According to r²SCAN, EuSO₄·H₂O (P1, #1) (remark: the magnetic order is undecided) has a maximum local moment m_max of 6.79 Bohr magnetons, a volume magnetization μ0M of 0.76 T and a magnetic energy difference ΔE = E_other − EFM (lowest-energy other order) of 0.0 meV per magnetic atom. According to GGA-PBEsol, Lu3CuSiS7 (P63) has a formation energy per atom of -1.5 eV atom⁻¹. According to r²SCAN+rVV10, Hf₅Sn₂S₁₂ (C2/m, #12) has a mean atomic volume of 24 Å³ per atom. At the r²SCAN level, Sr₂PdWO₆ (Fm3̄m, #225) shows a formation energy per atom of -2.4 eV atom⁻¹. At the r²SCAN+U level, elpasolite K₂NaVF₆ shows a mean discharge potential against lithium with a lower cut-off of 1.5 V of 1.61 V, a capacity for lithium uptake on discharge to 1.5 V of 302 mAh/g and a relative volume change upon reaction with lithium down to 1.5 V of 12 %. At the r²SCAN level, OsBeSi (P4/nmm, #129) shows a mass density of 10.82 g/cm^3 and an E_coh of 5.87 eV atom⁻¹. At the HSE level, CsRbHfF₆ (Cc, #9) shows a theoretical smallest valence-to-conduction band separation at the same k-point of 8.75 eV. According to vdW-DF-cx, La2GeBr2 (R-3m) has an exfoliation energy of 12.8 meV/Å^2.